DFT results

When In₂GaAlO₆ (No. 187) (under uniaxial strain of +3% in the [112̄0] direction, other dimensions fixed) is calculated with DFT (LDA), the mean NN distance is 1.954 Å, the shortest O–neighbor distance in the first coordination shell is 1.864 Å and the maximum first-shell bond length around oxygen is 2.189 Å.
When AlB2-type TiB₂ (No. 191) is calculated with PW91, the near-Fermi-level density of states (DOS, window half-width ≈ 0.2 eV) is 0.132 states/eV per atom.
When AuAg (Pm-3m) is calculated with EAM (force field), the volume is 17.2 Å³ per atom.
We ran PW91 on Hf₂MoWSi₈ (No. 21) and found that its near-Fermi-level density of states (DOS, window half-width ≈ 0.4 eV) is 0.298 states/eV per atom.